Calculated properties

1. Ti (space group Im-3m): DFT-PBEsol density of states N(E) averaged over approximately E_F ± 0.2 eV 2.144 states/eV per atom, average v_F 3.125 10⁵ m/s
2. Ni₃In₂ (space group R3̄m, #166): PET-OMat-S (machine-learned potential) enthalpy of formation -0.13 eV/atom
3. Mn₂PBr (space group R3m, #160), at 6 GPa: rev-vdW-DF2 total magnetic moment per atom 0.47 Bohr magnetons per atom
4. lithium niobate (space group Amm2, #38): DFT-r2SCAN calculated density 3.962 g cm⁻³, average nearest-neighbor distance ⟨d_NN⟩ 1.868 Å, unit-cell parameter a 3.856 Å, unit-cell parameter b 5.497 Å, c 5.847 Å, ⟨d_NN⟩ (Li site, 12-fold coordination) 2.792 Å; vs measured: LiNbO3 (R3c): density = 4700 kg/m³ (single crystal, trigonal 3m)